- rutile SnO2 (P42/mnm), Si on Sn's site, charge +1, spin 1/2, about C2v symmetry, nucleus: Sn with 6 O at 2.05 to 2.12 Å, 3.64 Å from the atom with the most spin, mean of 2 alike: HSE06 hybrid DFT (remark: the isotropic part lacks core polarization) principal ¹¹⁹Sn hyperfine value (smallest in size) 14.8 MHz, principal ¹¹⁹Sn hyperfine value (middle in size) 16.3 MHz, principal ¹¹⁹Sn hyperfine value (largest in size) 16.4 MHz